Simulation summary

When Li4CaMgSi2 (space group R3m, No. 160) (-2% biaxial strain in the (0001) plane) is calculated with PET-OMat-S (machine-learned potential), the energy relative to the unstrained structure is 3.542 meV atom⁻¹ and the mean in-plane normal stress in the tension-positive convention is -1.568 GPa.
When CaIn2Si2 (space group P4mm) (+1% uniaxial strain along [001]) is calculated with PET-OMat-S (machine-learned potential), the energy relative to the unstrained structure is 0.370 meV atom⁻¹ and the applied uniaxial stress (σ > 0 for tension) is 0.418 GPa.